{"compound": "orthorhombic AgAlO₂", "system": "+2.4% shear strain between [001] and [010]", "method": "DD-RSH-CAM", "remark": "doubtful: differences from other cells or methods may come from unequal k-meshes, smearings or other settings", "calculated lowest direct bandgap [eV]": 4.272}
{"compound": "Ga4AlAs3Sb2", "space_group": "R3m", "system": "-1.2% biaxial strain in the (10-10) plane", "method": "HSE06 hybrid DFT", "calculated lowest direct bandgap [eV]": 0.406, "strain energy per atom [meV per atom]": 3.256, "average in-plane stress (tensile positive) [GPa]": -1.729}